DFT results

MnAuZn2 [Fm-3m] by r²SCAN (remark: elastically unstable) → C11 119 GPa, C12 122 GPa, C44 82.7 GPa
Y$_{3}$Zn [#71] by r²SCAN → Y 4d orbital occupancy per atom 2.2, occupied Y 4d band center relative to the Fermi level -1.04 eV, Zn 3d orbital occupancy per atom 9.9, occupied Zn 3d band center relative to the Fermi level -7.07 eV
AcGaO$_{3}$ [#221] by r2SCAN + spin-orbit coupling → spin splitting ΔE$_{VB}$ 0.00 meV, α (VB spin splitting) 0.00 eV Å, spin splitting of the conduction band 0.00 meV, SOC-induced spin-splitting parameter α (conduction band) 0.00 eV Å
Ba3Pd2Sb4 [C2/m] by r2SCAN+rVV10 → shortest Pd–Sb distance 2.59 Å, shortest Ba–Pd distance 3.44 Å, shortest Ba–Sb distance 3.53 Å
Ti$_{3}$IrGa$_{2}$ [#123] by r²SCAN → saturation magnetization 0.014 T, spin polarization of the density of states at the Fermi level 3 %
CuS$_{2}$O$_{5}$ [#15] by r2SCAN+rVV10 → mean Bader basin volume V$_{Bader}$ of Cu 10.6 Å³, mean Bader basin volume V$_{Bader}$ of S 12.6 Å³, mean Bader basin volume V$_{Bader}$ of O 14.4 Å³
Ir$_{2}$AuZn$_{8}$ [#65] by r²SCAN → volume 15.2 Å3/atom
Eu$_{3}$Gd(PO$_{4}$)$_{4}$ [#8] by HSE → calculated bandgap 3.27 eV
SrCrN3 [Cmcm] by r²SCAN → plasma frequency 1.05 eV, Fermi velocity v$_{F}$ (rms) 2.78 ×10⁵ m/s, resistivity–mean free path product (ρλ) 136 ×10⁻¹⁶ Ω m², smallest principal plasma frequency 0.76 eV, max. plasma freq. 1.45 eV, ρλ product along the best axis 80.2 ×10⁻¹⁶ Ω m²
Ni$_{6}$PtB$_{3}$ [#11] by r²SCAN → density of states at the Fermi level with spin-orbit coupling 0.49 per eV per atom, cohesive energy including spin-orbit coupling 5.30 eV/atom
YNiIr$_{2}$Al$_{4}$ [#166] by r²SCAN → reflectance at a wavelength of 450 nm 44 %, reflectance at a wavelength of 550 nm 53 %, reflectance at a wavelength of 633 nm 50 %, reflectance at a wavelength of 650 nm 51 %
BaSrCuGeSi2 [Fmmm] by r²SCAN → B$_{0}$ 60 GPa
Na$_{2}$CrTi$_{2}$S$_{6}$ [#12] by r²SCAN → volume 19.6 Å3/atom
TaVRu [#107] by r²SCAN → density of states at the Fermi level with spin-orbit coupling 0.63 per eV per atom, cohesive energy including spin-orbit coupling 6.42 eV/atom
Cs$_{3}$SmF$_{6}$ [#12] by r²SCAN → shortest Sm–F distance 2.24 Å, shortest Cs–F distance 2.91 Å
Tm$_{2}$RuB$_{6}$ [#55] by r²SCAN → (ρλ)_max (worst transport axis) 110 ×10⁻¹⁶ Ω m²
YZr2NiCu2Al3 [Amm2] by r²SCAN → C11 159 GPa, C12 96.1 GPa, C13 103 GPa, C22 191 GPa, C23 67.5 GPa, C33 187 GPa
Cr$_{2}$NiPd$_{6}$ [#69] by r²SCAN → plasma frequency 3.28 eV, Fermi velocity v$_{F}$ (rms) 2.51 ×10⁵ m/s, resistivity–mean free path product (ρλ) 13.9 ×10⁻¹⁶ Ω m², smallest principal plasma frequency 2.91 eV, max. plasma freq. 3.91 eV, ρλ product along the best axis 10.2 ×10⁻¹⁶ Ω m²
Sr$_{2}$MnMoO$_{6}$ [#87] by r2SCAN+U → absolute value of eQV_zz/h at the manganese nucleus 2.59 MHz, highest Mn NQR frequency 0.774 MHz, Mo-site V$_{zz}$ 2.24 ×10²¹ V/m², η$_{Q}$(Mo) 0.03, absolute value of eQV_zz/h at the molybdenum nucleus 1.19 MHz, highest Mo NQR frequency 0.358 MHz
HoCuGe [P63/mmc] by r²SCAN → C11 218 GPa, C12 66.6 GPa, C13 62.9 GPa, C33 118 GPa, C44 62.4 GPa
Li4Y3PuTe8 [R-3m] by r2SCAN+rVV10 → saturation magnetization 0.13 T
CsYTeSe [#160] by r2SCAN+rVV10 shifted to the HSE06 gap → calculated optical absorption onset relative to E$_{g}$ 0.79 eV, photon energy hν at the 10 per micron onset of direct absorption 3.09 eV, optical absorption coefficient for vertical transitions at a wavelength of 589 nm 0.00 per μm, ideal solar cell efficiency for a 0.5 μm thick absorber with direct absorption only 4.5 %
SrWON$_{2}$ [#26] by r2SCAN shifted to the HSE06 gap → RI at 589 nm (along a) 4.20, refractive index at 589 nm for light polarized along b 2.85, RI at 589 nm (along c) 2.99
YRh2CuB [P4/mmm] by r²SCAN → shortest Cu–B distance 2.05 Å, shortest Rh–B distance 2.10 Å, shortest Y–Rh distance 2.93 Å